crystal, symmetry, theory, result
Cd2SeS, P3m1, r2SCAN+rVV10, effective mass of electrons in the (001) plane 0.14 m₀; electron effective mass along [001] 0.13 m₀
Ca2MoO5, C2, DFT (r2SCAN), electron effective mass at 2° from the a axis 4.6 m₀; electron effective mass along b 23 m₀; effective mass of electrons at an angle of 2° to the normal of the ab plane 23 m₀
TaBa3P3O, Pnma, r2SCAN+rVV10, electron m* (∥ a) 0.64 m₀; electron effective mass along b 0.98 m₀; electron effective mass along [001] 1.8 m₀
PdNa2F5, C2/m, DFT (r2SCAN), electron effective mass along b 0.29 m₀; effective electron mass at 6° to the c direction 36 m₀